Calculated properties

crystal & space group & case & theory & remark & result \\
\hline
clean (0001) facet of Ru & - & reaction HfI4 → HfI3* + I* at a full inhibitor layer of acetic acid (bound by AcOH → C2H3O2* + ½ H2; 7.6 per nm²), lateral cell area: 1.57 nm² & r²SCAN+rVV10 & not checked against measurements; the inhibitors move aside, over an unknown barrier & reaction energy (from the separated reactants to the adsorbed products) -1.26 eV \\
α-cristobalite SiO2(101) with 4.9 single silanols per nm² & - & reaction O-Mo(NtBu)2(NMe2)* + H → O-Mo(NtBu)2* + HNMe2 (ligand's removal by a hydrogen atom; following O-H* + Mo(NtBu)2(NMe2)2 → O-Mo(NtBu)2(NMe2)* + HNMe2; the grafted Mo is bonded to one O of the surface), 1.63 nm² cell & r²SCAN+rVV10 & - & H-N distance at the transition state (a bond that the reaction forms) 1.46 Å; Mo-N distance at the transition state (a bond that the reaction breaks) 2.16 Å; lower bound on the transition state's imaginary frequency 1244 cm-1 \\
AlCp adsorbed on Al-terminated Al3Ta(110) & - & - & optB88-vdW//rev-vdW-DF2 & the same calculation in rev-vdW-DF2 missed its lab check on binding energies & harmonic free energy of adsorption at 10 Pa (200 °C) -0.14 eV; harmonic free energy of adsorption at 10 Pa (300 °C) 0.11 eV; harmonic free energy of adsorption at 10 Pa (400 °C) 0.35 eV \\
reaction MoCl$_5$(g) + 13/4 SiH$_3$N(CH$_3$)$_2$(g) → MoSi$_2$(s) + 5/4 SiCl$_4$(g) + 13/4 CH$_3$NCH$_2$(g) + 13/2 H$_2$(g) & - & - & rev-vdW-DF2 & this method missed its lab check, putting depositions too far uphill & electronic reaction energy -0.26 eV; reaction free energy with each gas at 1 bar (200 °C) -4.67 eV; reaction free energy with each gas at 1 bar (300 °C) -5.43 eV; reaction free energy with each gas at 1 bar (400 °C) -6.20 eV \\
amorphous InGaZnO4 of low density (5.53 g/cm³) & - & hydroxyl's O at an O vacancy holding two H (charge +2) & LAK ΔSCF on r²SCAN geometries & a learned potential made the glass; some sites include a lasting rearrangement of the glass & scatter (1σ) of the core-level O 1s binding-energy shift (over 8 sites) 0.39 eV \\
reaction Ru(Me-amd)2(CO)2* → Ru(CH3NC(CH3)NCH2)(Me-amd)(CO)2* + H* on Al-terminated RuAl(100) & - & Me-amd: N,N'-dimethylacetamidinate & r²SCAN+rVV10//rev-vdW-DF2 & this method puts whole depositions too far uphill & reaction energy (each species adsorbed separately) -1.74 eV \\
H-terminated Si(100)-(2×1), one H per dimer atom, after substituting Br for 3.4 H per nm² & - & removal of one surface atom as SiBr(g), lateral cell area of 1.18 nm² & HSE06//r²SCAN+rVV10 & not checked against measurements; an upper bound & removal energy (at the easiest site found, with any ligands taken from the surface) 6.17 eV \\
aqueous Sc(OH)$_2$(H$_2$O)-NHSc(OH)$_2$(H$_2$O) + HF reaction (Sc–N cleavage, ScN cluster model) & - & 3 additional explicit water molecules, 1 M etchant, pathway in which the metal first binds the incoming group & ωB97M-V/C-PCM//B3LYP-D4 & this method missed its lab check; includes the metal's uptake of water; the metal may hold too few waters; forms with a further bridge, which can be much lower, were left out & Gibbs energy of the reactant complex relative to the separated reactants (25 °C) -113.0 kJ/mol; Gibbs energy of the first transition state relative to the separated reactants (Sc-F forms, 25 °C) -62.1 kJ/mol; Gibbs energy of the intermediate relative to the separated reactants (with the bond whole and a new group other than water on the metal, 25 °C) -139.3 kJ/mol; Gibbs energy of the second transition state relative to the separated reactants (Sc-N breaks and H transfer, 25 °C) -53.3 kJ/mol; Gibbs energy of the product complex relative to the separated reactants (25 °C) -154.0 kJ/mol \\
the gas-phase dissociative electron attachment e⁻ + AlF3(OMe2) → AlF3⁻ + Me2O & - & - & r²SCAN-D4//ωB97X-D3(BJ) & not checked against measurements & thermochemical threshold energy at 0 K 0.47 eV \\
the gas-phase dissociative electron attachment e⁻ + InH2(SMe) → InH(SMe)⁻ + H & - & - & PBE0-D3(BJ)//ωB97X-D3(BJ) & not checked against measurements & thermochemical threshold energy at 0 K 1.00 eV \\
gallium monoarsenide (GaAs) & - & point defect Ni$_{i}$, uncharged defects, concentration 1×10^20 cm^-3 & r²SCAN + T-matrix and Boltzmann transport & this method missed its lab check & reduction of the lattice thermal conductivity at 300 K 42 %; added thermal resistivity at 300 K 17 m K/kW \\
gaseous Ru(OAc)⁺ & - & triplet, cation of: (acetato)ruthenium & ωB97X-D3(BJ) & - & Hirshfeld charge on the Ru atom 0.91 e; Hirshfeld charge on the acetato ligand 0.10 e; Hirshfeld spin population on the Ru atom 1.93; Hirshfeld spin population on the acetato ligand 0.07 \\
gas-phase EI fragmentation SbH$_2$ + e⁻ → [SbH]⁺ + H + 2e⁻ & - & - & r²SCAN-D4//ωB97X-D3(BJ) & not checked against measurements & thermochemical threshold energy at 0 K 11.44 eV \\
amorphous oxide with a metal composition of In:Ga:Zn = 10:1:1 & - & H atom (neighbours In at 1.82 Å (which has 5 O), In at 2.15 Å (5 O); nearest O at 2.75 and 2.76 Å) at interstitial H (charge -1; as H on metal; nearest metals In at 1.8 Å, In at 2.1 Å, In at 2.9 Å, In at 2.9 Å and In at 3.2 Å) & HSE06 on r²SCAN geometries & such values missed their lab check, which had only other elements; a learned potential made the glass; usually not the lowest form at this charge & quadrupole coupling C_Q of ²H 0.052 MHz; field-gradient asymmetry η 0.31 \\
third intermediate in the aqueous cleavage of the Si-N bond of Si(NHSiH3)2(OH)-NHSiH3 (a cluster model of silicon nitride) by HF with H3PO4 & - & 3 further explicit waters, etchant at 1 mol/L, its parts already together, associative path; at this point: adduct & B3LYP-D4/C-PCM & - & Si-N distance (bond to the leaving group) 1.989 Å; Si-F distance (new bond) 1.711 Å; angle between the new bond and the bond to the leaving group 89 degrees \\
B-diniobium pentoxide & C2/c, no. 15 & point defect Cr$_{Nb}$ & HSE06 & a charge may not be stable; this method missed its lab check on levels & zero phonon line (electron capture at charge -1) 2.34 eV; relaxation energy (electron capture at charge -1) 1.51 eV; mean phonon energy (electron capture at charge -1) 75 meV; lower bound on the Huang Rhys factor (electron capture at charge -1) 20.2; classical barrier to nonradiative capture (electron capture at charge -1) 0.12 eV \\